First-principles data

AgScTe₂ [P-3m1, #164] | DFT-PBEsol | cell volume per atom 25.1 Å^3/atom
SnHf₂Se₆ [P-31m, #162] | r2SCAN+rVV10+SOC | cell volume per atom 25.9 Å^3/atom
ordered KI₀.₇₅Cl₀.₂₅ [Pm-3m, #221] | LAK | cell volume per atom 41.2 Å^3/atom
Mo₈Nb [I4/mmm, #139] | DFT-PBEsol | cell volume per atom 15.5 Å^3/atom
Pt6Ni5Zn [Immm] | PET-OMat-S (machine-learned potential) | cell volume per atom 13.5 Å^3/atom
gallium antimonide [I-4m2, #119] | DFT-r2SCAN | cell volume per atom 23.4 Å^3/atom
Zn₂Cu₇Ca₃ [R-3m, #166] | DFT-PBEsol | cell volume per atom 15.9 Å^3/atom
Ga2GeTe [I-42d] | PET-OMat-S+D3(BJ) (machine-learned potential) | cell volume per atom 26.7 Å^3/atom
SnInPt₂Ba [P2₁/m, #11] | DFT-PBEsol | cell volume per atom 23.8 Å^3/atom
AlGa₄PSb₄ [Imm2, #44] | PET-OMAD-S (machine-learned potential) | cell volume per atom 26.7 Å^3/atom
Cd8SeSTe6 [Pm] | DFT-PBEsol | cell volume per atom 31.9 Å^3/atom
AlLiNiSc [Imm2, #44] | PET-OMat-S (machine-learned potential) | cell volume per atom 14.8 Å^3/atom